DFT results

Bi2Se3 (space group P-3m1) | RPA@r2SCAN | formation enthalpy -0.40 eV per atom; vs experiment: Bi2Se3 (R-3m): formation enthalpy -140.2 kJ/mol
Hg4C4PN7 (space group P1, triclinic) | LDA (remark: doubtful: it includes the strain energy of another functional's geometry) | formation enthalpy 0.34 eV per atom
RbAuS2O8 (space group P-1, triclinic) | r2SCAN+D4 (remark: doubtful: it includes the strain energy of another functional's geometry) | formation enthalpy -1.37 eV per atom
Ni4Mg2In5Sn (space group P-42m, tetragonal) | SOGGA | formation enthalpy -0.14 eV per atom
Ca3Cu2 (space group P-3m1, trigonal) | LDA | formation enthalpy 0.00 eV per atom
Pb2Hg2S3Se (space group R-3m, rhombohedral) | PET-OMAD-S (machine-learned potential) | formation enthalpy -0.29 eV per atom
BP (space group P63/mmc, hexagonal) | RPA@r2SCAN | formation enthalpy 0.84 eV per atom; vs experiment: BP (cubic, F-43m): formation enthalpy -27.6 kcal/mol, or -0.598 eV/atom (298 K)
TaNb3Au6 (space group Amm2, orthorhombic) | r2SCAN | formation enthalpy -0.13 eV per atom
BaMg3Te4 (space group P4/mmm, tetragonal) | vdW-DF-cx (remark: doubtful: it includes the strain energy of another functional's geometry) | formation enthalpy -0.96 eV per atom
MnPtCl6 (space group R-3, rhombohedral) | HSE06 | formation enthalpy -0.86 eV per atom
CrW3Si8 (space group C222, orthorhombic) | HSE06 | formation enthalpy -0.16 eV per atom
MoCu4 (space group I4/mmm) | HSE06 (remark: doubtful: it includes the strain energy of another functional's geometry) | formation enthalpy 0.15 eV per atom
BaSr2SnO (space group P4/mmm, tetragonal) | HSE06 | formation enthalpy -1.52 eV per atom
PtB (space group P-3m1, trigonal) | LAK (remark: doubtful: it includes the strain energy of another functional's geometry) | formation enthalpy -0.20 eV per atom
K2NaAs (space group F-43m, cubic) | r2SCAN | formation enthalpy -0.46 eV per atom
SrAg2Te2 (space group I4/mmm, tetragonal) | HSE06 | formation enthalpy -0.82 eV per atom
Ba2Ag3In (space group Cm) | PBEsol | formation enthalpy -0.29 eV per atom
Co2AlSi (space group P4/mmm, tetragonal) | optB88-vdW | formation enthalpy -0.51 eV per atom
La4BiSbO4 (space group Cmmm, orthorhombic) | MS-PBEl | formation enthalpy -2.73 eV per atom
MnIrCoGe (space group F-43m) | SCAN (remark: doubtful: it includes the strain energy of another functional's geometry) | formation enthalpy -0.45 eV per atom
SrS3 (space group Aea2, orthorhombic) | PBEsol+D3 | formation enthalpy -1.29 eV per atom
PbHg4Se2Te3 (space group R3m, rhombohedral) | AM05 | formation enthalpy -0.17 eV per atom
Cu2MgGeTe4 (space group I-42m, tetragonal) | PET-OMat-S+D3(BJ) (machine-learned potential) | formation enthalpy -0.20 eV per atom
La2PSb (space group P4/mmm, tetragonal) | LDA | formation enthalpy -1.34 eV per atom